Simulation summary

orthorhombic CoPtSi2 (Pmc21) (+1.5% biaxial strain in the (001) plane) was studied in MACE-MPA-0 (machine-learned potential), where its E(ε) − E(0) equals 5.892 meV/atom and its average of the two in-plane principal stresses (tension taken as positive) equals 4.598 GPa.

monoclinic HfSSe (P2/m) (-1% uniaxial strain along [001]) was studied in PET-OMat-S+D3(BJ) (machine-learned potential), where its E(ε) − E(0) equals 0.880 meV/atom and its uniaxial normal stress (compression negative) equals -1.207 GPa.